DFT results

[ωB97M-V/SMD//B3LYP-D4 with no outer waters and a literature proton hydration energy] aqueous equilibrium [MoO2(C2O4)(OH)(H2O)]⁻ ⇌ [MoO3(C2O4)]²⁻ + H2O + H⁺, ligand, in any protonation state: oxalate (remark: this method missed its lab check; the method's mean absolute error on like measurements is 4.1 log units): acid dissociation constant (pKa) at 25 °C = 3.1, standard reaction free energy ΔG° at 25 °C = 17.9 kJ mol⁻¹
[ωB97M-V/SMD//B3LYP-D4] the third transition state in the aqueous cleavage of the Si-O bond of Si(OH)3-OGe(OH)3 (a cluster model of SiGe's oxide) by HF with H3O⁺, 3 further explicit waters, etchant at 1 mol/L, its parts already together, associative path; at this point: Si-O breaks: Si-O Wiberg bond order (bond to the leaving group) = 0.19, IAO atomic charge at the Si centre = 1.98 e, partial charge on the leaving oxygen from intrinsic atomic orbital analysis = -0.83 e
[r²SCAN+rVV10] methyl-terminated OSG (SiCOH) with Me/Si ≈ 0.67 (Si27C18O45H54 cell), reaction Si-O + NH3 → Si-NH2 + H-O of one molecule with one Si-O bond, at one 1.61 Å bond picked as typical, with the attacked Si bonded to 4 O, and the leaving O to 2 Si at an angle of 139° to the bond (remark: this method missed its lab check on reaction energies; the glass is a bond-switching model): reaction energy ΔE referenced to the isolated molecule and the bare glass, negative if favorable = 0.70 eV
[transition-state theory on optB88-vdW//r²SCAN+rVV10] amorphous HfO2 with 6.7 OH/nm², reaction O-H* + Ru(EtCp)2 → O-Ru(EtCp)* + EtCpH (Ru(EtCp)2 = bis(ethylcyclopentadienyl)ruthenium) at a full inhibitor layer of (dimethylamino)trimethylsilane (bound by SiMe3(NMe2) + H* → SiC3H9* + C2H7N; 2.5 per nm²), 1.19 nm² cell, gas at 10 Pa (remark: not checked against measurements; an unconfirmed saddle; one patch of a glass that a learned potential made; with estimated vibrations): log10 of the net turnover frequency in s⁻¹ at 150 °C, neglecting competing reactions = -25.4, log10 of the net turnover frequency in s⁻¹ at 250 °C, neglecting competing reactions = -20.9, log10 of the net turnover frequency in s⁻¹ at 350 °C, neglecting competing reactions = -17.8
[CCSD(T)//ωB97X-D3(BJ)] the gas-phase dissociative electron attachment e⁻ + TeF4 → TeF3 + F⁻ (remark: not checked against measurements): thermochemical threshold at 0 K = 1.18 eV
[LC-ωPBE-D3(BJ)/SMD//B3LYP-D4 with no outer waters] the aqueous conversion of [ScCl(H2O)7]²⁺ (square antiprismatic, singlet) to [ScCl(H2O)5]²⁺ (octahedral, singlet), balanced by liquid water (remark: not checked against measurements): standard ΔG at 25 °C = -33.0 kJ mol⁻¹
[rev-vdW-DF2] the reaction C2H5* → CH3CH* + H* on Sc/Si-terminated ScSi(010) (axes c < a < b): C-H bond length in the transition state (breaking bond) = 1.85 Å, rigid-slab imaginary frequency at the first-order saddle point, given as a positive number = 884 cm^-1, q_Bader(ads) at the TS = -1.21 e, E_ZPE(TS) − E_ZPE(IS) = -0.23 eV
[DFT-r2SCAN] a-InGaZnO (In:Ga:Zn = 10:1:1), Ga atom (bonded to 5 O; 3.50 Å from the defect) at interstitial H (charge -1; as H on metal; nearest metals Zn at 1.8 Å, In at 2.0 Å, In at 2.1 Å, Zn at 3.2 Å and In at 3.3 Å) (remark: not checked against measurements; a learned potential made the glass; usually not the lowest form at this charge; without the cell's charged background, about 0.2 eV higher per unit of positive charge; with the core hole its sign may differ): initial-state ΔBE(Ga 1s) vs. the Ga mean in the defect-free film = -0.17 eV, Ga 1s binding energy shift in the initial-state approximation, relative to the same atom without the defect = -0.06 eV
[ωB97X-D3(BJ)] gaseous Sr(C5Me5)2⁻, doublet, anion of: bis(pentamethylcyclopentadienyl)strontium (remark: more diffuse functions might bind the anion more): shortest center-to-ligand Sr-C distance = 2.790 Å, largest Sr–C separation between centre and ligand = 2.812 Å, C5Me5-Sr-C5Me5 angle = 138 degrees
[scalar-relativistic LDA] Mo + Hf system (two neutral atoms in free space), lowest electronic state found, spin-unrestricted (remark: unlike r2SCAN's): net number of unpaired electrons at 1.6 Å = 0.00
[PBE0-D3(BJ)//ωB97X-D3(BJ)] gaseous TiCl3(OiPr), name: trichloro(isopropoxo)titanium (remark: not checked against measurements): vertical IE = 10.59 eV, electron affinity at the fixed neutral geometry = 1.46 eV, EA_adiab = 2.12 eV, vertical detachment energy (VDE) of the anion = 2.69 eV
[rev-vdW-DF2] single Au atom on freestanding pristine monolayer 1H-TaS2, where it lands: Bader charge of Au = 0.22 e, Hirshfeld-partitioned spin magnetization on Au = 0.00 μB, M_tot = 0 μB, shortest Au-S distance = 2.49 Å, shortest Au-Ta distance = 2.94 Å
[transition-state theory on optB88-vdW//r²SCAN+rVV10] clean Mo(110) surface, diethyl disulfide adsorbed, 1.12 nm² cell (remark: not checked against measurements): Arrhenius E_des for intact molecular desorption at 250 °C = 2.13 eV, log10 of the molecular desorption rate constant in s⁻¹ at 150 °C = -7.9, log10 of the molecular desorption rate constant in s⁻¹ at 250 °C = -3.0, log10 of the molecular desorption rate constant in s⁻¹ at 350 °C = 0.3, log10 of the molecular desorption rate constant in s⁻¹ at 450 °C = 2.6
[optB88-vdW//r²SCAN+rVV10] amorphous Al2O3 with 7.2 OH per nm², reaction [C6H5N]H* + Mo(NtBu)2(NMe2)2 → [C6H5N]Mo(NtBu)2(NMe2)* + HNMe2 (Mo(NtBu)2(NMe2)2 = bis(tert-butylimido)bis(dimethylamido)molybdenum) at a full inhibitor layer of aniline (bound by aniline + OH* → C6H6N* + H2O; 4.5 per nm²), less one molecule per cell,, 1.11 nm² cell (remark: not checked against measurements; one patch of a glass that a learned potential made; the slab has a lower form): transition-state energy relative to the separated reactants = 1.56 eV, adsorbed-product state energy with respect to the isolated reactants = 1.17 eV, ΔE_r for non-interacting reactants going to non-interacting products = 1.09 eV
[DFT-HSE06] Co-doped monoclinic HfO2 (P21/c) with Co on 9.38% of cation sites and charge-compensating vacancies on 4.69% of O sites, stress-free, one quasi-random Hf29Co3O61 cell: mean static k value at fixed strain = 16.1, lowest principal low-frequency permittivity at constant strain, electronic plus ionic = 14.3, intermediate principal static dielectric constant at constant strain = 16.8, largest principal static dielectric constant at fixed strain = 17.4
[transition-state theory on rev-vdW-DF2//r²SCAN+rVV10] clean W(110) surface, reaction 2 SiC4H11O3* → SiC4H10O3* + C4H10 + SiH2O3* at a full inhibitor layer of butyltrihydroxysilane (bound by Si(nBu)(OH)3 → SiC4H11O3* + ½ H2; 5.4 per nm²), 1.48 nm² cell (remark: r2SCAN+rVV10 missed its lab check on layers' densities and losses; other bonds change too): Arrhenius E_a of the forward reaction at 250 °C = 2.13 eV, base-10 logarithm of the forward rate constant in s⁻¹ at 250 °C = -6.6
[rev-vdW-DF2] CHNH_ads → HCN_ads + H_ads on aluminum-terminated Al3Ti(110) (remark: not checked against measurements): reaction energy with each species adsorbed separately = -0.06 eV
[ωB97X-D3(BJ)] gaseous PtOBr⁺, triplet, cation of: bromooxoplatinum: distance between Pt and O = 1.700 Å, distance between Pt and Br = 2.271 Å, Br-Pt-O bond angle = 115 °
[transition-state theory on ωB97M-V//r²SCAN+rVV10] amorphous SiO2 with 4.1 OH per nm², reaction O-[C3H9Si]* + RuCpEt(CO)2 → O-Ru(C5H5)(CO)2* + [C3H9Si]Et (RuCpEt(CO)2 = dicarbonyl(cyclopentadienyl)(ethyl)ruthenium) at a full inhibitor layer of (dimethylamino)trimethylsilane (bound by SiMe3(NMe2) + H* → SiC3H9* + C2H7N; 2.8 per nm²), less one molecule per cell,, 1.45 nm² cell, gas at 10 Pa (remark: not checked against measurements; from a constrained structure, not a true saddle; one patch of a glass that a learned potential made; the slab has a lower form; with estimated vibrations): base-10 logarithm of the unimolecular rate constant from the adsorbed state in s⁻¹ at 250 °C = -34.4
[HSE06+rVV10 on r²SCAN+rVV10 geometries] one Na atom on defect-free freestanding single-layer 1T-PtS2 (remark: the same calculation in r2SCAN+rVV10 missed its lab check): binding energy at the global-minimum site with respect to the free atom, positive if bound = 1.75 eV, ΔE_TS for atom permeation, referenced to the gas-phase atom = 3.17 eV
[B2GP-PLYP-D3(BJ)//ωB97X-D3(BJ)] gaseous LaCl2I, name: dichloroiodolanthanum: vertical IE = 9.65 eV
[scalar-relativistic CCSD(T)] In + Bi system (two neutral atoms in free space), lowest electronic state found, relative to the separate atoms (remark: not checked against measurements; lacks spin-orbit coupling, which matters here): two-body interaction energy at 1.2 Å separation = 147.1 eV, two-body interaction energy at 1.3 Å separation = 94.85 eV, two-body interaction energy at 1.4 Å separation = 61.54 eV, two-body interaction energy at 1.5 Å separation = 40.07 eV, two-body interaction energy at 1.6 Å separation = 26.08 eV, two-body interaction energy at 1.8 Å separation = 10.72 eV
[RPBE//rev-vdW-DF2] Langmuir–Hinshelwood reaction between SiH4* and Br* giving SiH3* and HBr* on Si-terminated TiSi(210) (axis convention b < c < a) (remark: not checked against measurements): reaction energy with each species adsorbed separately = 1.18 eV
[DFT-r2SCAN] amorphous indium-gallium oxide (1:5 In:Ga), In atom (neighbours O at 2.05, 2.10, 2.12, 2.18 and 2.27 Å; nearest metal Ga at 3.00 Å; 4.24 Å from the defect) at an O vacancy (charge +1; the missing O was bonded to 3 Ga; nearest metals Ga at 1.8 Å, Ga at 2.2 Å, Ga at 2.4 Å, Ga at 3.4 Å and Ga at 3.5 Å) (remark: not checked against measurements; a learned potential made the glass; this method's Ga and In couplings were 30 to 70% too small in two measured radicals; the isotropic part lacks core polarization; this form is never the stable one in HSE06): ¹¹⁵In isotropic hyperfine coupling constant = -15.8 MHz, smallest-magnitude principal value of the ¹¹⁵In hyperfine tensor = -15.4 MHz, principal ¹¹⁵In hyperfine coupling constant of intermediate magnitude = -15.8 MHz, ¹¹⁵In hyperfine coupling tensor principal component (largest in magnitude) = -16.2 MHz